{"formula": "BaHfSe3", "sg": "Pnma", "xc": "DD-r2SCANH with spin-orbit coupling", "theoretical E_gap [eV]": 1.4}
{"formula": "Cs8PdI6", "sg": "I4/mmm", "case": "(301)-oriented surface", "xc": "r2SCAN+rVV10", "specific surface energy [J m-2]": 0.2}
{"formula": "Ca3Lu2Ge5", "sg": "Cmcm", "xc": "DFT (r2SCAN)", "compression modulus [GPa]": 64}
{"formula": "Na4Li3Ba8AgTe8F8", "sg": "P-42m", "xc": "hybrid DFT (HSE06)", "theoretical E_gap [eV]": 3.3}
{"formula": "Ce3Y5O13", "sg": "R-3", "xc": "DFT (r2SCAN)", "modulus of rigidity (G) [GPa]": 65, "modulus of elasticity [GPa]": 170}
{"formula": "Fe4B6O13", "sg": "I-42m", "xc": "r2SCAN+U+rVV10, with faces that a learned potential relaxed and DFT didn't", "5 nm particle formation energy from slabs optimized with a machine learning potential rather than DFT [eV/atom]": -2.191}
{"formula": "CuZrTiO5", "sg": "P2_12_12_1", "xc": "r2SCAN+U+rVV10", "largest local moment [μ_B]": 0.69, "magnetization [T]": 0.00, "energy of the lowest non-ferromagnetic order relative to the ferromagnetic state [meV per magnetic atom]": -13}
{"formula": "V5B6", "sg": "I4_1/amd", "xc": "DFT (r2SCAN)", "modulus of rigidity (G) [GPa]": 254, "modulus of elasticity [GPa]": 591}